First-principles data

Within SCAN, ZrMoN (P4/nmm) (+1% uniaxial strain along [110]) is found to have an electronic DOS in a window of about ±0.2 eV centered on the Fermi energy of 0.393 states/eV per atom.

MgZr₂Rh₃ (P4/mmm) was studied in HSE, where its electronic DOS in a window of about ±0.2 eV centered on the Fermi energy equals 0.442 states/eV per atom.

Within LDA, Sc₄InAl (P-6m2) (+1.5% shear strain between [0001] and [1-100]) is found to have an electronic DOS in a window of about ±0.2 eV centered on the Fermi energy of 1.417 states/eV per atom.

Within WC+SOC, hexagonal close-packed Pt (remark: doubtful) is found to have an electronic DOS in a window of about ±0.2 eV centered on the Fermi energy of 1.534 states/eV per atom.

Within r²SCAN-L, AgLa (Pm-3m) is found to have an electronic DOS in a window of about ±0.2 eV centered on the Fermi energy of 1.039 states/eV per atom and a ⟨vF⟩ of 4.486 10⁵ m/s.

Within r²SCAN+SOC, BaZn3Si (R3m) is found to have an electronic DOS in a window of about ±0.2 eV centered on the Fermi energy of 0.441 states/eV per atom.

Within r²SCAN, Mg3ZnCd (Imm2) (at 0.5 GPa) is found to have an electronic DOS in a window of about ±0.2 eV centered on the Fermi energy of 0.278 states/eV per atom.

CaF2-type PtAl₂ was studied in OFR2, where its electronic DOS in a window of about ±0.2 eV centered on the Fermi energy equals 0.396 states/eV per atom and its ⟨vF⟩ equals 9.855 10⁵ m/s.

Within BEEF-vdW, PtAg (Pm-3m) is found to have an electronic DOS in a window of about ±0.2 eV centered on the Fermi energy of 1.219 states/eV per atom and a ⟨vF⟩ of 3.069 10⁵ m/s.

RuCuAl₆ (Fm-3m) was studied in HSE (remark: doubtful), where its electronic DOS in a window of about ±0.2 eV centered on the Fermi energy equals 0.272 states/eV per atom.

Ag₂CrO₂ (P-3m1) was studied in PBEsol+U, where its electronic DOS in a window of about ±0.2 eV centered on the Fermi energy equals 0.278 states/eV per atom, its spin polarisation of the electronic states near the Fermi level equals 77.11 % and its highest spin moment of any atom equals 2.822 Bohr magnetons.

Within LDA (VWN), TaNiSi₄ (R-3m) is found to have an electronic DOS in a window of about ±0.2 eV centered on the Fermi energy of 0.452 states/eV per atom.

Cu₃Te (Pm-3m) was studied in HISS+SOC, where its electronic DOS in a window of about ±0.2 eV centered on the Fermi energy equals 0.110 states/eV per atom.

ZnRh₂In (Fm-3m) (on the lattice of FeRh2In) was studied in MS-PBEl, where its electronic DOS in a window of about ±0.2 eV centered on the Fermi energy equals 0.308 states/eV per atom and its ⟨vF⟩ equals 7.201 10⁵ m/s.

Cu₂Co₂PtNi (P4/mmm) (+1% biaxial strain in the (001) plane) was studied in r²SCAN, where its electronic DOS in a window of about ±0.2 eV centered on the Fermi energy equals 0.724 states/eV per atom, its spin polarisation of the electronic states near the Fermi level equals -52.91 %, its highest spin moment of any atom equals 2.058 Bohr magnetons, its elastic strain energy equals 1.768 meV per atom and its average of the two in-plane principal stresses (tension taken as positive) equals 2.119 GPa.

Within GW (G0W0 from PBEsol), NiCu (Pm-3m) is found to have an electronic DOS in a window of about ±0.2 eV centered on the Fermi energy of 1.698 states/eV per atom and a spin polarisation of the electronic states near the Fermi level of -53.11 %.

Lu₂ZnC (P6₃/mmc) was studied in HSE (remark: doubtful: it relaxed to a cell whose proportions differ from the given one's by over 8%), where its electronic DOS in a window of about ±0.2 eV centered on the Fermi energy equals 0.600 states/eV per atom.

B2 RuAl (-3% uniaxial strain along [111]) was studied in GGA-PBEsol, where its electronic DOS in a window of about ±0.2 eV centered on the Fermi energy equals 0.754 states/eV per atom, its ⟨vF⟩ equals 5.774 10⁵ m/s, its direction-averaged Drude plasma frequency equals 7.984 eV, its ab-plane unscreened plasma frequency equals 7.930 eV, its ωp ∥ c equals 8.091 eV and its directionally averaged resistivity–mean free path product equals 5.500 10⁻¹⁶ Ω m².

Ir₅Al₄Ge (P4/mmm) (-1% uniaxial strain along [110]) was studied in WC, where its electronic DOS in a window of about ±0.2 eV centered on the Fermi energy equals 0.313 states/eV per atom.

Within MS-PBEl, V2TiSiC4 (P3m1) (+1.5% uniaxial strain along [0001]) is found to have an electronic DOS in a window of about ±0.2 eV centered on the Fermi energy of 0.466 states/eV per atom, an elastic strain energy of 2.028 meV per atom and a uniaxial normal stress (compression negative) of 3.625 GPa.

W3Si4 (I4/mmm) (+3.38% shear strain between [110] and [001]) was studied in LDA, where its electronic DOS in a window of about ±0.2 eV centered on the Fermi energy equals 0.173 states/eV per atom.

Ba₅In (P4/mmm) (+2.4% biaxial strain in the (100) plane, other dimensions held) was studied in HSE12, where its electronic DOS in a window of about ±0.2 eV centered on the Fermi energy equals 1.040 states/eV per atom, its elastic strain energy equals 5.599 meV per atom and its average of the two in-plane principal stresses (tension taken as positive) equals 0.607 GPa.

Within r²SCAN+rVV10, CeFeGe₃ (I4mm) (at 5 GPa) (remark: doubtful: the average over energy may be far from the value at the Fermi level itself, and can even change the other way) is found to have an electronic DOS in a window of about ±0.2 eV centered on the Fermi energy of 0.767 states/eV per atom.

YbHgSn (P6₃mc) (-2% biaxial strain in the (0001) plane) was studied in GGA-PBEsol (remark: doubtful), where its electronic DOS in a window of about ±0.2 eV centered on the Fermi energy equals 0.663 states/eV per atom.